* aqueous-phase Si–C scission by F⁻ in the SiF3-CH2Si(OH)3 cluster model of SiC or SiCO, 3 further explicit waters, etchant at 1 mol/L, associative path: ωB97M-V/C-PCM//B3LYP-D4 (remark: this method missed its lab check; the change with temperature is unreliable) base-10 logarithm of the per-bond Eyring rate in s⁻¹ at 80 °C and an etchant concentration of 1 mol L⁻¹ -5.7
* wurtzite AlN [P63mc], Re on Al's site, charge +3, spin 1/2, about Cs symmetry, nucleus: Re with 4 N at 1.85 to 1.89 Å, part of the defect and with the most spin: r²SCAN on HSE06 geometries spin-up minus spin-down electron count in the atom's Voronoi cell 0.650 electrons
* α-cristobalite SiO2(101) with a single-silanol density of 4.9 nm⁻², band of the Si-O stretch of O bonded to Ga and Si (one mode per cell) at the reacting site after the step O-SiMe3* + GaMe3 → O-GaMe2* + SiMe4 (earlier: SiMe3(NMe2) binds at O-H and loses NMe2 as HNMe2), 1.6 nm² cell: GGA-PBEsol (remark: not checked against measurements; the product may have lower forms) IR band intensity per simulation cell (electric field along the surface normal) 150 km/mol
* clean Al(111), ordered monolayer of the carboxylic acid C12H24O3 (R-COOH → RCOO* + ½ H2, R = 11-hydroxyundecyl): rev-vdW-DF2 (remark: this kind of calculation missed its lab check) coverage Γ of lowest E per molecule (tested at 3.63, 4.15 and 4.84) 3.63 molecules/nm²
* H_O in a-InWO (In:W = 5:1), Fermi level at the conduction band minimum, against ½O2 and ½H2: HSE (remark: a learned potential made the glass; not checked against measurements; single trapped electrons weren't searched, and may be lower in hybrids) root-mean-square deviation of the formation energy from its site average, charge +1 0.40 eV
* 1H-MoTe2 monolayer, free-standing, with one top-side Te point vacancy and one Nb atom, at its deepest site: r²SCAN+rVV10 signed height from the midplane of the layer, positive above 1.14 Å, Bader partial charge of niobium 0.86 e, Hirshfeld moment on Nb 0.04 μB, net spin magnetization 1 μB, shortest Nb–Mo interatomic distance 2.55 Å, shortest Nb–Te interatomic distance 2.83 Å
* third intermediate in the aqueous cleavage of the Ge-N bond of Ge(OH)3-NHGeH3 (a cluster model of germanium oxynitride) by H2O2 (keeping its O-O bond), 3 further explicit waters, etchant at 1 mol/L, associative path; at this point: adduct: B3LYP-D4/C-PCM distance between the central Ge and the leaving N 2.033 Å
* oxygen vacancy with incorporated fluorine near the interface of amorphous HfO2 on amorphous SiO2, model 2, 1.0 Å into the amorphous HfO2 from interface 1: HISS (remark: one site in one model; not checked against measurements) energy required to remove the F atom to a free neutral atom at fixed defect charge +1 7.19 eV, binding energy of F relative to a free F atom (positive if bound), Fermi level at the CBM of amorphous HfO2 5.30 eV
* zinc-blende AlAs [F-43m], Be on Al's site next to a vacancy of As, in its lowest form at each charge: HSE (remark: not checked against measurements) ΔEf (q = +2, EF = E_VBM) at a hydrostatic volume change ΔV/V0 = -1.5% 48 meV, ΔEf (q = +2, EF = E_VBM) at a hydrostatic volume change ΔV/V0 = +1.5% -53 meV, strain-induced change in formation energy of the defect in charge state +2 with the Fermi level at the valence band maximum, most favourable orientation, (001) biaxial strain of -2% 172 meV, strain-induced change in formation energy of the defect in charge state +2 with the Fermi level at the valence band maximum, most favourable orientation, (001) biaxial strain of +2% 142 meV, strain-induced shift in formation energy for the lowest-energy defect orientation, uniaxial stress along [110], -1% strain, q = +2, EF = E_VBM 131 meV, strain-induced shift in formation energy for the lowest-energy defect orientation, uniaxial stress along [110], +1% strain, q = +2, EF = E_VBM 36 meV
* amorphous indium gallium zinc oxide with an atomic ratio of In:Ga:Zn = 1:2:1, O atom (neighbours Ga at 1.84 Å (which has 4 O), Ga at 1.88 Å (5 O), In at 2.18 Å (5 O)), defect-free, quenched sample 5, 1 eV broadening, energy scale calibrated to ZnO's measured peak: r²SCAN with half a core hole (remark: such values missed their lab check; a learned potential made the glass) onset energy of the oxygen K-edge NEXAFS spectrum at the 0.25 Mb level 531.98 eV, absorption-weighted mean photon energy ⟨E⟩ at the O K edge from 528 to 548 eV 539.01 eV, X-ray absorption peak energy Ep (O K edge, 1st of 3 peaks) 536.0 eV, E_peak (O K-edge XAS, 2nd of 3 peaks) 538.1 eV, O K-edge absorption peak energy (3rd of 3 peaks) 545.6 eV
* tetragonal P42/nmc HfO2 with Y and W substituting 12.5% and 6.25% of the cations, respectively, stress-free, one quasi-random Hf26Y4W2O64 cell: r²SCAN+rVV10 (remark: the tetragonal cell is distorted, and is tetragonal only on average) effective coordination number of yttrium 7.5, d_mean(Y), bond length 2.305 Å, effective coordination number of hafnium 6.7, d_mean(Hf), bond length 2.139 Å, effective coordination number of tungsten 5.1, d_mean(W), bond length 1.874 Å
* an extra Pd atom in amorphous TiSi, relaxed from the largest voids, mean over sites: r²SCAN (remark: not checked against measurements; a learned potential made the glass) E_sol vs. bulk Pd -0.72 eV
* W(110) with 0.9 Cl per nm² on its terrace, etch step *WO + *Cl → WOCl(g) (the W is an adatom, and takes Cl from the terrace), 1.13 nm² cell: r²SCAN+rVV10 (remark: not checked against measurements) ΔE to the adsorbed final state, prior to desorption -0.57 eV
* a-In-Zn-O (cation ratio In:Zn = 5:1), Zn atom (bonded to 4 O at 1.92 to 2.22 Å), defect-free, quenched sample 5: LAK on r²SCAN geometries (remark: such values missed their lab check; a learned potential made the glass) C_Q(⁶⁷Zn) 28.2 MHz
* the aqueous cleavage of the In-N bond of InF2(H2O)-NHIn(OH)2(H2O) (a cluster model of InN) by OH⁻, 3 further explicit waters, etchant at 1 mol/L, hydrolysis: ωB97M-V/SMD//B3LYP-D4 (remark: this method missed its lab check; includes the metal's uptake of water; the metal may hold too few waters; forms with a further bridge, which can be much lower, were left out) ΔEel(separated reactants → reactant complex) -165.8 kJ mol⁻¹, transition-state electronic energy for In–N bond cleavage relative to separated reactants -103.3 kJ mol⁻¹, ΔE_elec of the product complex vs. separated reactants -164.2 kJ mol⁻¹
* amorphous indium gallium zinc oxide with an atomic ratio of In:Ga:Zn = 1:1:4, Ga atom (bonded to 4 O; 1.84 Å from the defect) at an O vacancy (charge +2; the missing O was bonded to 1 Ga and 3 Zn; nearest metals Ga at 1.8 Å, Zn at 2.0 Å, Zn at 2.3 Å, Zn at 2.5 Å and Ga at 2.9 Å): LAK on r²SCAN geometries (remark: such values missed their lab check; a learned potential made the glass) ⁷¹Ga quadrupole coupling C_Q (eQV_zz/h) -23.2 MHz